Calculated properties

## Al4Cr in I4/m
PET-OMat-S (machine-learned potential) results
elastic modulus C44: 79.13 GPa
ν_H: 0.290
aggregate compressional wave velocity V_P: 6.711 km s⁻¹
polycrystalline transverse sound velocity: 3.646 km s⁻¹
θ_D from the mean sound velocity: 495.5 K

## Sc3Ag2Cu in P-3m1
MACE-MPA-0 (machine-learned potential) results
elastic modulus C44: 30.05 GPa
ν_H: 0.301
aggregate compressional wave velocity V_P: 4.475 km s⁻¹
polycrystalline transverse sound velocity: 2.388 km s⁻¹
θ_D from the mean sound velocity: 295.5 K

## LaFe2CoC in P4/mmm
SevenNet-l3i5 (machine-learned potential) results
elastic modulus C44: 18.85 GPa
ν_H: 0.412

## In6NP4As in P3m1
PBEsol results
elastic modulus C44: 26.39 GPa
ν_H: 0.314
empirically predicted hardness H_V: 4.386 GPa
aggregate compressional wave velocity V_P: 4.549 km s⁻¹
polycrystalline transverse sound velocity: 2.369 km s⁻¹
θ_D from the mean sound velocity: 273.2 K

## Al2Co2Ti in R3m
EAM (force field) results
remark: doubtful: it relaxed to a cell whose proportions differ from the given one's by over 8%
elastic modulus C44: 39.74 GPa
ν_H: 0.316
aggregate compressional wave velocity V_P: 5.797 km s⁻¹
polycrystalline transverse sound velocity: 3.007 km s⁻¹
θ_D from the mean sound velocity: 410.1 K

## Ga2CuFe in P4/mmm
SevenNet-0 (machine-learned potential) results
elastic modulus C44: 55.80 GPa
ν_H: 0.381
aggregate compressional wave velocity V_P: 4.307 km s⁻¹
polycrystalline transverse sound velocity: 1.892 km s⁻¹
θ_D from the mean sound velocity: 270.6 K

## Co4TiZrSc2 in P4/mmm
MACE-MPA-0 (machine-learned potential) results
elastic modulus C44: 45.57 GPa
ν_H: 0.334
aggregate compressional wave velocity V_P: 5.634 km s⁻¹
polycrystalline transverse sound velocity: 2.812 km s⁻¹
θ_D from the mean sound velocity: 381.6 K

## Hg8S3Se4Te in P4/mmm
PET-MAD-S 1.6 (machine-learned potential) results
elastic modulus C44: 21.32 GPa
ν_H: 0.359
aggregate compressional wave velocity V_P: 2.931 km s⁻¹
polycrystalline transverse sound velocity: 1.373 km s⁻¹
θ_D from the mean sound velocity: 160.2 K